Task: estimate the r2SCAN+rVV10 result for a substrate-free HfO2 film 8 cation layers thick, cut parallel to the (011) plane of the monoclinic P21/c crystal (NH3 uptake: 3 per 37 Å² per face) (remark: the same calculation in HSE06 missed its lab check; sensitive to the arrangement of H; the k-mesh can miss a band edge).
Answer: ionisation energy (from the bulk band edge, face with the higher vacuum level) 4.43 eV and ionisation energy (from the bulk band edge, face with the lower vacuum level) 4.31 eV

Task: estimate the r2SCAN+rVV10 result for a freestanding 6-cation-layer (001) slab cleaved from bulk C2/m β-Ga2O3 (orientation referred to a 12.2 Å × 3.0 Å × 5.8 Å cell, 2×1 periodic cell, after adsorption of 4 H2O per 37 Å² on each face) (remark: not checked against measurements; some molecules are loosely bound and turn easily; sensitive to the arrangement of H; the k-mesh can miss a band edge).
Answer: ionisation energy (mean of both faces) 7.31 eV, electron affinity (mean of both faces) 4.09 eV and calculated band gap (counting any surface states) 3.21 eV

Task: estimate the one-shot HSE06 on r2SCAN+rVV10 orbitals and geometries result for a free-standing (100) film of 7 cation layers cut from antipolar orthorhombic (Pbca) ZrO2 (indexed on a 10.1 × 5.3 × 5.1 Å cell, bare) (remark: not checked against measurements; the k-mesh can miss a band edge).
Answer: ionisation energy (face with the higher vacuum level) 8.15 eV, ionisation energy (face with the lower vacuum level) 8.04 eV, electron affinity (face with the higher vacuum level) 3.12 eV, electron affinity (face with the lower vacuum level) 3.01 eV and calculated band gap (counting any surface states) 5.02 eV

Task: estimate the r2SCAN+rVV10 result for a free-standing (001) film of 6 cation layers cut from polar orthorhombic (Pca21) Hf0.5Zr0.5O2 (polar axis c, Hf and Zr in alternate planes, 1×2 cell, with 2 × (OH⁻ added on the positive face and H⁺ added on the negative face), doped with 1 Ti for Hf per 53 Å² cell, dopants in the outermost cation layer at the polarization's negative face) (remark: not checked against measurements; sensitive to the arrangement of H; the k-mesh can miss a band edge).
Answer: ionisation energy (polarization's positive face) 6.74 eV, ionisation energy (polarization's negative face) 7.11 eV, electron affinity (polarization's positive face) 2.95 eV, electron affinity (polarization's negative face) 3.31 eV and calculated band gap (counting any surface states) 3.79 eV

Task: estimate the one-shot HSE06 on r2SCAN+rVV10 orbitals and geometries result for a free-standing (101) slab of polar orthorhombic (Pca21) Hf0.5Zr0.5O2 with 8 cation layers (polar axis along c, alternating Hf and Zr planes, 3 H2O adsorbed on each surface and 1 H⁺ transferred from the positive to the negative surface per 37 Å² cell) (remark: this method missed its lab check; some molecules are loosely bound and turn easily; sensitive to the arrangement of H; the k-mesh can miss a band edge).
Answer: ionisation energy (from the bulk band edge, polarization's positive face) 6.27 eV and ionisation energy (from the bulk band edge, polarization's negative face) 6.68 eV

Q: What does one-shot HSE06 on r2SCAN+rVV10 orbitals and geometries give for a substrate-free brookite-type TiO2 film ((100) orientation, 6 cation layers) (nitrogen incorporated at both surfaces, 1 × (2 N replacing 3 O) per side in each 28 Å² surface cell, axes of the 9.2 × 5.4 × 5.1 Å cell) (remark: not checked against measurements; the k-mesh can miss a band edge)?
A: The ionisation energy (mean of both faces) is 6.97 eV.

Task: estimate the HSE06 on r2SCAN+rVV10 geometries result for a free-standing (01-11) film of 4 cation layers cut from hexagonal (P-3m1) La2O3 (indexed on a 3.9 × 3.9 × 6.1 Å cell, bare) (remark: this method missed its lab check; the k-mesh can miss a band edge).
Answer: ionisation energy (from the bulk band edge, mean of both faces) 5.77 eV

Task: estimate the one-shot HSE06 on r2SCAN+rVV10 orbitals and geometries result for the 8-cation-layer CeO2(110) slab (fluorite, Fm-3m) in vacuum (each face losing 2 O per 42 Å² and gaining 2 F for every O lost) (remark: not checked against measurements; the k-mesh can miss a band edge).
Answer: ionisation energy (mean of both faces) 9.89 eV

Task: estimate the one-shot HSE06 on r2SCAN+rVV10 orbitals and geometries result for free-standing wz-GaN(0001) (bulk space group P6_3mc, thickness of 4 cation layers) (bare, faces named by its polarization as cut) (remark: not checked against measurements; the film left that phase as it relaxed, and what it became depends on the search; the k-mesh can miss a band edge).
Answer: ionisation energy (polarization's positive face) 6.09 eV, ionisation energy (polarization's negative face) 6.08 eV, electron affinity (polarization's positive face) 2.47 eV, electron affinity (polarization's negative face) 2.45 eV and calculated band gap (counting any surface states) 3.63 eV

Task: estimate the one-shot HSE06 on r2SCAN+rVV10 orbitals and geometries result for a substrate-free ZrO2 film 6 cation layers thick, cut parallel to the (-111) plane of the monoclinic P21/c crystal (bare, doped with 1 La for Zr and 1 interstitial H per 44 Å² cell, dopants in the outermost cation layer) (remark: not checked against measurements; the k-mesh can miss a band edge).
Answer: ionisation energy (face near the dopants) 6.42 eV, ionisation energy (far face) 7.60 eV, electron affinity (face near the dopants) 1.35 eV, electron affinity (far face) 2.53 eV and calculated band gap (counting any surface states) 5.07 eV

Task: estimate the one-shot HSE06 on r2SCAN+rVV10 orbitals and geometries result for an unsupported ultrathin film of alpha-phase Al2O3 (corundum, R-3c) consisting of 8 cation layers parallel to (0001) (orientation given for a 4.8 × 4.8 × 13.0 Å bulk cell, each surface carrying 1 adsorbed HF per 20 Å²) (remark: not checked against measurements; sensitive to the arrangement of H; the k-mesh can miss a band edge).
Answer: ionisation energy (mean of both faces) 10.39 eV, electron affinity (mean of both faces) 2.98 eV and calculated band gap (counting any surface states) 7.41 eV

Task: estimate the one-shot HSE06 on r2SCAN+rVV10 orbitals and geometries result for free-standing wz-AlN(0001) (bulk space group P6_3mc, thickness of 10 cation layers) ((2×2) surface cell, OH⁻ on the positive face and H⁺ on the negative face, 3 of each added per 33 Å²) (remark: not checked against measurements; sensitive to the arrangement of H; the k-mesh can miss a band edge).
Answer: ionisation energy (polarization's positive face) 6.02 eV, ionisation energy (polarization's negative face) 3.28 eV, electron affinity (polarization's positive face) 3.56 eV, electron affinity (polarization's negative face) 0.81 eV and calculated band gap (counting any surface states) 2.46 eV

Task: estimate the r2SCAN+rVV10 result for a free-standing (100) film of 6 cation layers cut from polar orthorhombic (Pca21) ZrO2 (polar axis c, 1×2 cell, bare, doped with 1 Si for Zr per 51 Å² cell, dopants in the middle layers) (remark: not checked against measurements; includes the doped film's leaving its phase; the k-mesh can miss a band edge).
Answer: ionisation energy (face with the higher vacuum level) 7.63 eV, ionisation energy (face with the lower vacuum level) 7.59 eV, electron affinity (face with the higher vacuum level) 3.69 eV, electron affinity (face with the lower vacuum level) 3.66 eV and calculated band gap (counting any surface states) 3.93 eV

Task: estimate the r2SCAN+rVV10 result for a free-standing (110) film of 14 cation layers cut from zinc blende (F-43m) ZnO (indexing cell: 4.5 × 4.5 × 4.5 Å, adsorbates: none) (remark: the same calculation in HSE06 missed its lab check; the k-mesh can miss a band edge).
Answer: ionisation energy (from the bulk band edge, mean of both faces) 6.18 eV

Task: estimate the r2SCAN+rVV10 result for an unsupported 6-cation-layer ZrO2 (101) slab cleaved from the tetragonal P42/nmc phase (indexed on a 3.6 × 3.6 × 5.2 Å cell, bare, doped with 1 Ge for Zr per 45 Å² cell, dopants in the outermost cation layer) (remark: not checked against measurements; the k-mesh can miss a band edge).
Answer: ionisation energy (face near the dopants) 7.03 eV, ionisation energy (far face) 7.02 eV, electron affinity (face near the dopants) 2.90 eV, electron affinity (far face) 2.90 eV and calculated band gap (counting any surface states) 4.12 eV

Task: estimate the one-shot HSE06 on r2SCAN+rVV10 orbitals and geometries result for a cubic MgO (100) slab model (rock salt, Fm-3m, 8 cation layers, no substrate) (uncapped, lattice free to relax in plane, pre-relaxation areas) (remark: this method missed its lab check; the k-mesh can miss a band edge).
Answer: ionisation energy (from the bulk band edge, mean of both faces) 6.18 eV